First-principles data

Task: estimate the HSE06 result for boron in an interstitial position in anatase titanium(IV) oxide (in the lowest form on its migration path) (remark: not checked against measurements).
Answer: minimum eigenvalue of the elastic dipole tensor P(q = +3), electron chemical potential at the VBM (positive for a defect that expands the host) 9.6 eV, second-largest principal value of the elastic dipole tensor Pij at q = +3 with the Fermi level at the valence band edge (positive sign for expansion) 11.3 eV and P_max(q = +3, EF = E_VBM), largest eigenvalue of the elastic dipole tensor (positive = expansion) 11.9 eV

Q: What does HSE06 give for a silicon vacancy paired with a substitutional boron atom in diamond cubic elemental silicon (Fd3̄m) (in the lowest form on its migration path) (remark: a rival form or path lies close; the same calculation in r2SCAN missed its lab check)?
A: The minimum eigenvalue of the elastic dipole tensor P(q = -1), electron chemical potential at the VBM (positive for a defect that expands the host) is -15.1 eV, the second-largest principal value of the elastic dipole tensor Pij at q = -1 with the Fermi level at the valence band edge (positive sign for expansion) is -15.1 eV and the P_max(q = -1, EF = E_VBM), largest eigenvalue of the elastic dipole tensor (positive = expansion) is -8.2 eV.

Task: estimate the r²SCAN result for sulfur in an interstitial position in wurtzite aluminium nitride (P6₃mc) (in the lowest form on its migration path) (remark: not checked against measurements).
Answer: lowest eigenvalue of the elastic dipole tensor in charge state 0 (positive for lattice expansion) 21.7 eV, second-largest principal component of the elastic dipole tensor for charge state 0 (positive if the defect expands the lattice) 22.0 eV and highest principal component of the elastic dipole tensor, P_max (charge state 0, positive for expansion of the host) 31.6 eV

Task: estimate the HSE06 result for boron in an interstitial position in wurtzite gallium mononitride (P6₃mc) (in the lowest form on its migration path) (remark: a rival form or path lies close; not checked against measurements).
Answer: minimum eigenvalue of the elastic dipole tensor P(q = +1), electron chemical potential at the VBM (positive for a defect that expands the host) 11.5 eV, second-largest principal value of the elastic dipole tensor Pij at q = +1 with the Fermi level at the valence band edge (positive sign for expansion) 15.3 eV and P_max(q = +1, EF = E_VBM), largest eigenvalue of the elastic dipole tensor (positive = expansion) 25.4 eV

Task: estimate the RPBE result for a silver vacancy paired with a substitutional palladium atom in fcc metallic silver (in the lowest form on its migration path) (remark: a rival form or path lies close; the same calculation in PBEsol missed its lab check).
Answer: minimum principal component of the elastic dipole tensor (positive = expansive) -3.8 eV, intermediate principal elastic dipole component (sign convention: positive = expansive) -3.7 eV and largest principal value of the elastic dipole tensor (positive for lattice expansion) -3.7 eV

Q: What does r²SCAN give for N on O's site next to Si on Hf's site in HfZrO4 (Pc) (an ordered alloy, in its lowest form at each charge) (remark: the supercell may bias an open shell's anisotropy; not checked against measurements)?
A: The minimum eigenvalue of the elastic dipole tensor P(q = +2), electron chemical potential at the VBM (positive for a defect that expands the host) is -5.7 eV, the second-largest principal value of the elastic dipole tensor Pij at q = +2 with the Fermi level at the valence band edge (positive sign for expansion) is 2.3 eV and the P_max(q = +2, EF = E_VBM), largest eigenvalue of the elastic dipole tensor (positive = expansion) is 12.3 eV.

Task: estimate the PBEsol result for an indium-site vacancy paired with a germanium atom occupying an indium lattice site in zinc-blende indium monophosphide (in the lowest form on its migration path) (remark: the same calculation in r2SCAN missed its lab check).
Answer: minimum eigenvalue of the elastic dipole tensor P(q = -2), electron chemical potential at the VBM (positive for a defect that expands the host) -16.8 eV, second-largest principal value of the elastic dipole tensor Pij at q = -2 with the Fermi level at the valence band edge (positive sign for expansion) -16.5 eV and P_max(q = -2, EF = E_VBM), largest eigenvalue of the elastic dipole tensor (positive = expansion) -14.5 eV

Q: What does DD-r²SCAN give for Cu on Ga's site next to a vacancy of As in zinc-blende GaAs (F-43m) (in its lowest form at each charge)?
A: The minimum eigenvalue of the elastic dipole tensor P(q = -1), electron chemical potential at the VBM (positive for a defect that expands the host) is -12.9 eV, the second-largest principal value of the elastic dipole tensor Pij at q = -1 with the Fermi level at the valence band edge (positive sign for expansion) is -5.6 eV and the P_max(q = -1, EF = E_VBM), largest eigenvalue of the elastic dipole tensor (positive = expansion) is -2.2 eV.

Q: What does DD-r²SCAN give for a scandium-site vacancy paired with an oxygen-site vacancy in C-type scandium(III) oxide (in its lowest form at each charge) (remark: the supercell may bias an open shell's anisotropy; not checked against measurements)?
A: The minimum eigenvalue of the elastic dipole tensor P(q = -2), electron chemical potential at the VBM (positive for a defect that expands the host) is 4.8 eV, the second-largest principal value of the elastic dipole tensor Pij at q = -2 with the Fermi level at the valence band edge (positive sign for expansion) is 6.8 eV and the P_max(q = -2, EF = E_VBM), largest eigenvalue of the elastic dipole tensor (positive = expansion) is 12.1 eV.

Task: estimate the DD-r²SCAN result for a fluorine atom occupying a carbon lattice site in 3C-carborundum (in its lowest form at each charge) (remark: not checked against measurements).
Answer: minimum eigenvalue of the elastic dipole tensor P(q = +1), electron chemical potential at the VBM (positive for a defect that expands the host) -4.9 eV, second-largest principal value of the elastic dipole tensor Pij at q = +1 with the Fermi level at the valence band edge (positive sign for expansion) 6.3 eV and P_max(q = +1, EF = E_VBM), largest eigenvalue of the elastic dipole tensor (positive = expansion) 17.5 eV

Q: What does DD-r²SCAN give for a tin atom occupying a zinc lattice site in wurtzite zinc monoxide (in its lowest form at each charge) (remark: not checked against measurements)?
A: The minimum eigenvalue of the elastic dipole tensor P(q = +2), electron chemical potential at the VBM (positive for a defect that expands the host) is 8.8 eV, the second-largest principal value of the elastic dipole tensor Pij at q = +2 with the Fermi level at the valence band edge (positive sign for expansion) is 13.0 eV and the P_max(q = +2, EF = E_VBM), largest eigenvalue of the elastic dipole tensor (positive = expansion) is 13.0 eV.

Q: What does PBEsol give for a copper vacancy paired with a substitutional magnesium atom in cubic copper (Fm3̄m) (in the lowest form on its migration path) (remark: this method missed its lab check)?
A: The minimum principal component of the elastic dipole tensor (positive = expansive) is -0.7 eV, the intermediate principal elastic dipole component (sign convention: positive = expansive) is 2.1 eV and the largest principal value of the elastic dipole tensor (positive for lattice expansion) is 3.3 eV.

Q: What does HSE06 give for hydrogen in an interstitial position paired with a hafnium-site vacancy in o-hafnium dioxide (Pca2₁) (in its lowest form at each charge) (remark: not checked against measurements)?
A: The minimum eigenvalue of the elastic dipole tensor P(q = -1), electron chemical potential at the VBM (positive for a defect that expands the host) is -1.7 eV, the second-largest principal value of the elastic dipole tensor Pij at q = -1 with the Fermi level at the valence band edge (positive sign for expansion) is 7.8 eV and the P_max(q = -1, EF = E_VBM), largest eigenvalue of the elastic dipole tensor (positive = expansion) is 15.1 eV.

Task: estimate the HSE06 result for a nitrogen atom occupying an oxygen lattice site paired with a fluorine atom occupying an oxygen lattice site in theta-aluminium oxide (in its lowest form at each charge) (remark: not checked against measurements).
Answer: lowest eigenvalue of the elastic dipole tensor in charge state 0 (positive for lattice expansion) 4.4 eV, second-largest principal component of the elastic dipole tensor for charge state 0 (positive if the defect expands the lattice) 5.4 eV and highest principal component of the elastic dipole tensor, P_max (charge state 0, positive for expansion of the host) 6.6 eV

Q: What does HSE06 give for a nitrogen atom occupying an oxygen lattice site paired with a carbon atom occupying an oxygen lattice site in monoclinic zirconium oxide (in its lowest form at each charge) (remark: not checked against measurements)?
A: The minimum eigenvalue of the elastic dipole tensor P(q = +3), electron chemical potential at the VBM (positive for a defect that expands the host) is 2.0 eV, the second-largest principal value of the elastic dipole tensor Pij at q = +3 with the Fermi level at the valence band edge (positive sign for expansion) is 9.6 eV and the P_max(q = +3, EF = E_VBM), largest eigenvalue of the elastic dipole tensor (positive = expansion) is 12.6 eV.

Q: What does HSE06 give for tantalum in an interstitial position in beta-trisilicon tetranitride (in its lowest form at each charge) (remark: the supercell may bias an open shell's anisotropy; not checked against measurements)?
A: The minimum eigenvalue of the elastic dipole tensor P(q = +2), electron chemical potential at the VBM (positive for a defect that expands the host) is 4.3 eV, the second-largest principal value of the elastic dipole tensor Pij at q = +2 with the Fermi level at the valence band edge (positive sign for expansion) is 6.9 eV and the P_max(q = +2, EF = E_VBM), largest eigenvalue of the elastic dipole tensor (positive = expansion) is 6.9 eV.

Q: What does HSE06 give for a nitrogen-site vacancy paired with a carbon atom occupying a boron lattice site in cubic boron nitride (in its lowest form at each charge) (remark: the pair may not be bound; not checked against measurements)?
A: The minimum eigenvalue of the elastic dipole tensor P(q = +2), electron chemical potential at the VBM (positive for a defect that expands the host) is -1.8 eV, the second-largest principal value of the elastic dipole tensor Pij at q = +2 with the Fermi level at the valence band edge (positive sign for expansion) is 0.0 eV and the P_max(q = +2, EF = E_VBM), largest eigenvalue of the elastic dipole tensor (positive = expansion) is 0.0 eV.

Task: estimate the DD-r²SCAN result for Cl on O's site next to Li on Ga's site in beta-Ga2O3 (C2/m) (in its lowest form at each charge) (remark: the supercell may bias an open shell's anisotropy; not checked against measurements).
Answer: lowest eigenvalue of the elastic dipole tensor in charge state 0 (positive for lattice expansion) 10.5 eV, second-largest principal component of the elastic dipole tensor for charge state 0 (positive if the defect expands the lattice) 11.0 eV and highest principal component of the elastic dipole tensor, P_max (charge state 0, positive for expansion of the host) 11.8 eV

Q: What does r²SCAN give for a magnesium-site vacancy paired with a nitrogen atom occupying an oxygen lattice site in B1 magnesium monoxide (in its lowest form at each charge) (remark: the supercell may bias an open shell's anisotropy; not checked against measurements)?
A: The minimum eigenvalue of the elastic dipole tensor P(q = -1), electron chemical potential at the VBM (positive for a defect that expands the host) is 2.3 eV, the second-largest principal value of the elastic dipole tensor Pij at q = -1 with the Fermi level at the valence band edge (positive sign for expansion) is 2.4 eV and the P_max(q = -1, EF = E_VBM), largest eigenvalue of the elastic dipole tensor (positive = expansion) is 9.3 eV.

Q: What does HSE06 give for a substitutional nitrogen atom in diamond (carbon) (in its lowest form at each charge)?
A: The minimum eigenvalue of the elastic dipole tensor P(q = -1), electron chemical potential at the VBM (positive for a defect that expands the host) is -4.5 eV, the second-largest principal value of the elastic dipole tensor Pij at q = -1 with the Fermi level at the valence band edge (positive sign for expansion) is -4.5 eV and the P_max(q = -1, EF = E_VBM), largest eigenvalue of the elastic dipole tensor (positive = expansion) is 29.7 eV.

Task: estimate the HSE06 result for an iron atom occupying a silicon lattice site in sinoite (disilicon dinitride oxide) (in its lowest form at each charge) (remark: the supercell may bias an open shell's anisotropy; not checked against measurements).
Answer: minimum eigenvalue of the elastic dipole tensor P(q = -1), electron chemical potential at the VBM (positive for a defect that expands the host) 7.2 eV, second-largest principal value of the elastic dipole tensor Pij at q = -1 with the Fermi level at the valence band edge (positive sign for expansion) 11.1 eV and P_max(q = -1, EF = E_VBM), largest eigenvalue of the elastic dipole tensor (positive = expansion) 13.7 eV

Task: estimate the RPBE result for a palladium atom occupying a molybdenum lattice site in tetragonal moly disilicide (remark: not checked against measurements).
Answer: minimum principal component of the elastic dipole tensor (positive = expansive) 1.8 eV, intermediate principal elastic dipole component (sign convention: positive = expansive) 4.3 eV and largest principal value of the elastic dipole tensor (positive for lattice expansion) 4.3 eV

Q: What does PBEsol give for a titanium-site vacancy paired with a vanadium atom occupying a titanium lattice site in C54 titanium disilicide (Fddd) (in the lowest form on its migration path) (remark: a rival form or path lies close; not checked against measurements)?
A: The minimum principal component of the elastic dipole tensor (positive = expansive) is -10.2 eV, the intermediate principal elastic dipole component (sign convention: positive = expansive) is -7.3 eV and the largest principal value of the elastic dipole tensor (positive for lattice expansion) is -5.5 eV.

Q: What does r²SCAN give for a titanium atom occupying a cobalt lattice site in B20 cobalt monosilicide (remark: not checked against measurements)?
A: The minimum principal component of the elastic dipole tensor (positive = expansive) is 14.0 eV, the intermediate principal elastic dipole component (sign convention: positive = expansive) is 14.0 eV and the largest principal value of the elastic dipole tensor (positive for lattice expansion) is 20.0 eV.